We ran harmonic transition-state theory on RPBE//rev-vdW-DF2 on *CH3CH2I → *C2H5 + *I on Ru(0001) predosed with iodine to 4.9 atoms nm⁻² (1.02 nm² cell) (remark: further bonds break past the saddle) and found that its lg(k_rev/s⁻¹) at 300 °C, site-normalised, unit coverages is 7.7.